When the (100) orthorhombic MgHg2Te3 surface [Cmc21, orthorhombic] (6.9 Å thick film) is calculated with HISS (remark: doubtful: it includes the strain energy of another functional's geometry), the surface formation energy is 0.15 J m⁻².

We ran DFT (r2SCAN) on triclinic In7N2P3As2 [P1, triclinic] and found that its a-axis lattice constant is 4.035 Å, its lattice constant b is 6.967 Å and its unit-cell parameter c is 12.01 Å.

When tetragonal NbRh2Al3 [P4/mmm, tetragonal] is calculated with PET-OMat-S (machine-learned potential), the elastic stiffness constant C44 is 107.4 GPa, the Poisson's ratio (Hill) is 0.281, the v_L (polycrystal) is 6.269 km s⁻¹, the aggregate shear-wave velocity V_S is 3.460 km s⁻¹ and the θ_D from the mean sound velocity is 469.1 K.

When I_Te (next to 3 Sn) in trigonal HfSnSe2Te2 [P3m1, trigonal] (1 of 8 replaced) is calculated with r²SCAN+D3(BJ), the average DOS within approximately ±0.4 eV of the Fermi level is 0.213 states/eV per atom.

When the (11-20) face of trigonal cobalt aluminide (CoAl) [P3m1, trigonal] (4.0 Å thick film) is calculated with DFT-PBEsol, the surface formation energy is 1.95 J m⁻².

We ran DFT (r2SCAN) on Vac_Mo^0 in tetragonal NbMoN [P4/nmm, tetragonal] (24-atom host supercell) and found that its largest displacement of a host atom is 0.050 Å.

When Ga_Se (site 2 of 2) in orthorhombic selenium dioxide (SeO2) [Pmc21, orthorhombic] (1 of 8 replaced) is calculated with rVV10, the calculated maximum gap around the Fermi energy is 1.804 eV and the calculated HOMO-LUMO energy gap ΔE_HL is 0.622 eV.

We ran DFT-PBEsol on the (11-20) trigonal Cd2ZnS2Te surface [P3m1, trigonal] (8.3 Å thick film) and found that its E_vac − E_CBM is 4.09 eV.

We ran DFT (r2SCAN) on the (100) monoclinic PtIn5 surface [P21/m, monoclinic] (4.2 Å thick film) and found that its work function is 3.84 eV.

When a neutral C interstitial in CaAuAl4Ge2 [R-3m] (32-atom cell, from the pure elements) is calculated with SevenNet-0 (machine-learned potential), the E_f is 1.92 eV.

We ran HISS on the (100) orthorhombic Mg2HgZn2Te5 surface [Imm2, orthorhombic] (6.7 Å thick film) (remark: doubtful: it includes the strain energy of another functional's geometry) and found that its surface formation energy is 0.32 J m⁻².

When monoclinic Au2Ag8Zn [C2/m, monoclinic] is calculated with DFT (r2SCAN), the a-axis lattice constant is 14.76 Å, the lattice constant b is 4.074 Å, the unit-cell parameter c is 6.467 Å, the volumetric mass density is 11.71 g/cm^3, the mean NN distance is 2.856 Å and the conventional unit-cell parameter β is 105.3 deg.

When Ni substituting for Li in Li3NbO4 [I-43m] (1 in 12) is calculated with DFT-PBEsol, the total spin moment m_s of the cell is 1 μ_B and the highest spin magnetic moment among all atomic sites is 0.893 μ_B.

We ran PET-OMat-S (machine-learned potential) on Bi_Se (site 3 of 4) in trigonal NbSn4S6Se4 [P3m1, trigonal] (1 of 12 replaced) (remark: doubtful: it includes the strain energy of another functional's geometry) and found that its substitutional energy is 1.06 eV.

We ran SevenNet-l3i5 (machine-learned potential) on Pb_As in monoclinic arsenic trioxide (As2O3) [C2, monoclinic] (1 of 12 replaced) (remark: doubtful: it includes the strain energy of another functional's geometry) and found that its substitutional energy is 0.71 eV.

We ran DFT (r2SCAN) on O_F (site 2 of 2) in tetragonal Sr2ZnTe2F2 [P-4m2, tetragonal] (1 of 8 replaced) and found that its substitutional energy is 2.50 eV.